{"formula": "cubic ordered HgTe0.25S0.75", "sg": "P-43m, No. 215", "xc": "GGA-PBEsol", "density [g/cm³]": 7.699, "mean distance to the nearest neighbour [Å]": 2.599, "lattice constant a [Å]": 6.049, "mean distance from Te to its 4 nearest neighbours [Å]": 2.760, "mean distance from S to its 4 nearest neighbours [Å]": 2.576}
{"formula": "rhodium", "case": "thin film exposing the (110) face, slab thickness of about 13 Å", "xc": "revPBE", "density of states within about 0.2 eV of the Fermi level [states/eV per atom]": 1.488}
{"formula": "ZnO", "sg": "F-43m", "case": "(110) surface, 8.1 Å film", "xc": "GGA-PBEsol", "ionization energy [eV]": 5.99, "observed": "ZnO (P63mc): ionisation energy 8 eV (approximate)"}
{"formula": "monoclinic TiNb2TaC4", "sg": "P2/m, No. 10", "case": "neutral Nb_{Ti}, 32-atom supercell, elemental reference states", "xc": "r2SCAN meta-GGA", "defect formation energy [eV]": 0.88}
{"formula": "LiC6", "sg": "P6/mmm", "case": "(10-10) surface, 14.9 Å film", "xc": "r2SCAN meta-GGA", "density of states within about 0.2 eV of the Fermi level [states/eV per atom]": 0.243}
{"formula": "cubic MoOSe", "sg": "P2_13, No. 198", "case": "(001) surface, 5.6 Å thin film", "xc": "GGA-PBEsol", "remark": "doubtful: the cells may differ in a second way, such as a distortion that only some of them made, so their differences needn't come from the stated change", "mean distance to the nearest neighbour [Å]": 2.107, "distance between the film's outermost nuclei [Å]": 3.944, "shortest distance between two atoms [Å]": 1.846}
{"formula": "tetragonal LaOH", "sg": "P4/nmm, No. 129", "case": "N_{O}, 1 out of 8", "xc": "AM05", "remark": "doubtful", "net spin moment of the cell [μB]": 0.984}
{"formula": "monoclinic Au3CuSn4", "sg": "C2/m, No. 12", "xc": "DFT-LDA", "density of states within about 0.2 eV of the Fermi level [states/eV per atom]": 0.327}
{"formula": "tetragonal cobalt(II,III) oxide", "sg": "I4_1/amd, No. 141", "case": "neutral V_{Co} (6-fold site), cobalt-rich, 28 atoms/cell", "xc": "GGA-PBE", "remark": "doubtful: the cells may be in different spin or electronic states, so their differences needn't come from the stated change", "defect formation energy [eV]": -0.86}
{"formula": "Be4NiSi", "sg": "F-43m", "case": "neutral Be vacancy, 24-atom cell", "xc": "GGA-PBE", "remark": "doubtful", "density of states within about 0.4 eV of the Fermi level [states/eV per atom]": 0.255}
{"formula": "monoclinic Ag2CuAl", "sg": "Cm, No. 8", "case": "(010) surface, 4.4 Å thin film", "xc": "r2SCAN meta-GGA", "density of states within about 0.2 eV of the Fermi level [states/eV per atom]": 0.518}
{"formula": "rhombohedral ordered In0.5Ga0.5N", "sg": "R3m, No. 160", "case": "(11-20) surface, 8.5 Å thin film", "xc": "r2SCAN meta-GGA", "electron affinity [eV]": 4.60}
{"formula": "low cristobalite (silica)", "case": "neutral V_{Si}, oxygen-rich, 24 atoms/cell", "xc": "DFT-LDA", "defect formation energy [eV]": 7.06}
{"formula": "YScN2", "case": "thin film exposing the (110) face, around 10 Å thick, {100} surface in the parent cubic setting, substitutional Al on the outermost Y sites", "xc": "GGA-PBEsol", "ionization energy [eV]": 4.69}
{"formula": "hexagonal GaSn", "sg": "P6_3/mmc, No. 194", "xc": "GGA-PBE", "volume [Å³/atom]": 24.9}
{"formula": "trigonal HfSiC2", "sg": "P3m1, No. 156", "case": "(11-20) surface, 6.7 Å thin film", "xc": "HSE06@PBE", "electron affinity [eV]": 2.17}